Computed values

formula & case & method & remark & reaction energy ΔE referenced to the isolated molecule and the bare glass, negative if favorable [eV] \\
\hline
glassy phosphosilicate network of composition Si32P4O74 with 0.125 P atoms per Si & reaction P=O + H2 → P(H)-OH of one molecule with one P=O bond, for a typical P=O bond of 1.45 Å, d(P–O) = 1.45, 1.57, 1.58, 1.58 Å at the attacked P, doubly bonded O coordinated to 1 P & r2SCAN+rVV10 & this method missed its lab check on reaction energies; the glass is a bond-switching model & 0.54 \\